{"formula": "β-Ga2O3 (C2/m) with 4.17% Sn occupancy of the Ga sublattice (N_Sn = 1.6×10²¹ cm⁻³)", "case": "periodic array of neutral dopants, site beside 6 O, at the undoped r2SCAN lattice, a competing form, moved to the site beside 4 O, site symmetry m", "xc": "DFT (r2SCAN)", "remark": "not checked against measurements", "energy relative to the preferred form with site symmetry m [eV]": 0.75, "⟨dNN⟩ around Sn [Å]": 1.971, "shortest nearest-neighbour bond length at the tin atom [Å]": 1.956, "maximum nearest-neighbor (NN) distance d_max of Sn [Å]": 1.985, "Sn displacement from the substitutional site [Å]": 0.07}
{"formula": "cubic SiC", "sg": "#216", "case": "struck C lattice atom, one 22.6 eV recoil event along [1 0.08 0.09] in a 184-atom cell at 0 K, 4-fold coordinated by Si, launched 55° from the vector to a bonded neighbour, initial line of flight passing 0.5 Å from the C atom 4.3 Å ahead", "xc": "r²SCAN molecular dynamics", "final N_vac(C)": 1, "final N_vac(Si)": 0.00, "number of displaced atoms remaining (interstitial, off-site or antisite)": 2, "number of atoms that replaced another atom of the same element": 0.00, "final distance of the primary recoil atom from its original lattice site [Å]": 4.3}
{"formula": "tetragonal TiAl", "sg": "#123", "case": "C bound to the Al vacancy", "xc": "DFT (r2SCAN)", "remark": "not checked against measurements; run without spin, though r2SCAN would give the crystal moments", "log10 of the vacancy concentration per host atom required to trap 50% of the C at 100 °C": -3.5, "log10 of the vacancy concentration per host atom required to trap 50% of the C at 400 °C": -2.2, "log10 of the vacancy concentration per host atom required to trap 50% of the C at 800 °C": -1.7}
{"formula": "Si3Ge (P-4m2) with a substitutional Bi concentration of 7.5×10²⁰/cm³ (6.25% of Ge lattice sites)", "case": "ordered alloy, periodic dopants in charge state q = 0, undoped lattice parameters from r2SCAN, w/o SOC", "xc": "LAK on r²SCAN geometries", "remark": "not checked against measurements", "zone-folding-corrected Fermi velocity ratio vF(doped)/vF(undoped band)": 1, "spectral weight of the unfolded band at the Fermi surface [%]": 85, "fraction of the band's weight on bismuth at the Fermi surface [%]": 7.7, "host band weight on the substitution site before doping (at the Fermi surface) [%]": 1.6}
{"formula": "gas-phase dissociative electron attachment e⁻ + VO(OiPr)3 → VO(OiPr)2 + OiPr⁻", "xc": "B2GP-PLYP-D3(BJ)//ωB97X-D3(BJ)", "remark": "not checked against measurements", "0 K thermochemical limit for the reaction [eV]": 2.48}
{"formula": "AlN", "sg": "#186", "case": "ordered alloy with Y substituting for 1 of 2 Al atoms, hexagonal wurtzite, P3m1-symmetric AlYN2 cell with no net charge, containing pure Y (0001) atomic layers, stretched along [0001], free of lateral and shear stress", "xc": "DFT (r2SCAN)", "transverse strain perpendicular to the loading direction and to [2-1-10] at 15% tensile strain [%]": -3.6, "transverse strain perpendicular to the loading direction and to [2-1-10] at 17.5% tensile strain [%]": -3.8, "transverse strain perpendicular to the loading direction and to [2-1-10] at 20% tensile strain [%]": -3.8, "transverse strain perpendicular to the loading direction and to [2-1-10] at 22.5% tensile strain [%]": -3.6}
{"formula": "polar orthorhombic (Pca21) Hf0.5Zr0.5O2 with Gd on 3.12% of the cation sites and F on 1.56% of the anion sites", "case": "stress-free, one quasi-random Zr16Hf15GdO63F cell, single domain, axis 1 the long one and 3 along the polarization as counted from fluorite", "xc": "r²SCAN+rVV10", "remark": "not checked against measurements", "elastic constant C11 [GPa]": 385, "elastic constant C22 [GPa]": 396, "elastic constant C33 [GPa]": 383, "elastic constant C23 [GPa]": 130, "elastic constant C13 [GPa]": 114, "elastic constant C12 [GPa]": 151}
{"formula": "Al(CH3)3* → Al(CH3)2* + CH3* on Al-terminated θ-CuAl2(001)", "xc": "harmonic transition-state theory on optB88-vdW//rev-vdW-DF2", "remark": "the same calculation in rev-vdW-DF2 missed its lab check on barriers", "log10(k1/s⁻¹), forward step, T = 200 °C": 9.0, "log10(k1/s⁻¹), forward step, T = 300 °C": 9.4, "log10(k1/s⁻¹), forward step, T = 400 °C": 9.7, "log10 of the site-normalized backward rate constant in s⁻¹ at unit coverages, 300 °C": 9.4, "log10 of the reactive sticking probability at 300 °C": -0.1}
{"formula": "vitreous HfAl2O5", "case": "reaction Hf-O + H2O → Hf-OH + H-O of one molecule with one Hf-O bond, at one 2.07 Å bond chosen for a low-lying TS, where the attacked Hf has 7 O neighbors and the leaving O has 2 Al and 1 Hf, at 103° and 104° to the bond", "xc": "PBE0-D3(BJ) on r²SCAN+rVV10 geometries", "remark": "a learned potential made the glass; the attacked bond doesn't fully break", "calculated supercell bandgap at the Γ point in the transition state [eV]": 6.42, "calculated Eg (supercell, Γ, product state) [eV]": 6.46}
{"formula": "reaction Si3H8* → SiH3SiH2* + SiH3* on Si-terminated MnP-type RhSi(011) (axes b < a < c)", "xc": "harmonic transition-state theory on rev-vdW-DF2", "remark": "this method missed its lab check on barriers; it probably has a faster way to split; only an estimate, as no saddle converged", "log10(k1/s⁻¹), forward step, T = 200 °C": 5.9, "log10(k1/s⁻¹), forward step, T = 300 °C": 7.3, "log10(k1/s⁻¹), forward step, T = 400 °C": 8.3, "log10 of the reactive sticking probability at 300 °C": -1.9}
{"formula": "InGaZnO4 (amorphous, low density, 5.24 g/cm³)", "case": "O atom (neighbours Ga at 1.92 Å (which has 3 O), Zn at 1.93 Å (3 O), Zn at 1.94 Å (4 O), Zn at 2.08 Å (4 O); 2.83 Å from the defect) at an O vacancy (charge 0; the missing O was bonded to 2 Ga and 1 Zn; nearest metals Ga at 1.5 Å, Ga at 1.6 Å, Zn at 1.9 Å, Zn at 3.1 Å and Ga at 3.7 Å)", "xc": "DFT (r2SCAN)", "remark": "such values missed their lab check; a learned potential made the glass", "C_Q(¹⁷O) [MHz]": 2.72, "electric field gradient asymmetry parameter": 0.75}
{"formula": "H⁻ + CH3CFCH⁺ ion-pair channel of gas-phase CH3CF=CH2 under electron impact", "case": "parent molecule: 2-fluoropropene", "xc": "ωB97M-V//ωB97X-D3(BJ)", "remark": "not checked against measurements", "0 K thermochemical limit for the reaction [eV]": 13.04}
{"formula": "silicon (amorphous, hydrogenated, 10 at.% H, cell formula H12Si108)", "case": "one N2 molecule, at rest in the deepest energy well of a single cell, centered 2.77 Å from the closest atom of the undisturbed matrix, with a closest contact of 2.77 Å between N and Si", "xc": "r²SCAN+rVV10", "remark": "a learned potential made the glass; for the intact gas, which may also react with the glass", "highest harmonic normal-mode frequency of the gas species with the glass network fixed [cm⁻¹]": 2340, "2nd highest harmonic vibrational wavenumber of the guest in the rigid glass [cm⁻¹]": 230, "harmonic vibrational frequency of the guest's 3rd highest mode with the glass atoms frozen [cm⁻¹]": 210, "4th highest harmonic frequency from the guest-only partial Hessian [cm⁻¹]": 150, "5th highest harmonic frequency from the guest-only partial Hessian [cm⁻¹]": 150, "6th highest harmonic frequency from the guest-only partial Hessian [cm⁻¹]": 80}
{"formula": "β-Si3N4(0001) (NH2: 6.0 nm⁻², NH: 6.0 nm⁻²)", "case": "gain peak (mostly the bend of NH bonded to two Si) in the infrared difference spectrum (after less before, reacting groups only, field normal to the surface, 20 cm-1 line width) of the step N-H* + SiMe3Cl → N-SiMe3* + HCl, 1.5 nm² supercell", "xc": "r²SCAN+rVV10", "remark": "such values missed their lab check in r2SCAN+rVV10; the product may have lower forms", "harmonic vibrational wavenumber ν̃ [cm⁻¹]": 1273}
{"formula": "clean (0001) facet of α-Al2O3", "case": "etch step CH3Cl(g) → CH3 (on 1 O) + Cl (on 1 Al) (CH3Cl breaking its C-Cl bond), surface unit cell of 1.37 nm²", "xc": "RPBE//r²SCAN+rVV10", "remark": "not checked against measurements", "intrinsic barrier from the adsorbed state [eV]": 1.26, "ΔETS (relative to the separated reactants) [eV]": 0.91, "reverse reaction barrier [eV]": 1.94}
{"formula": "V_O + S near the interface of a-SiO2 on a-InGaZnO4 (model 2)", "case": "0.5 Å from interface 2 on the amorphous InGaZnO4 side", "xc": "TASK", "remark": "one site in one model; shallow levels aren't counted", "charge state stable throughout the band gap of amorphous InGaZnO4 [e]": 0.00}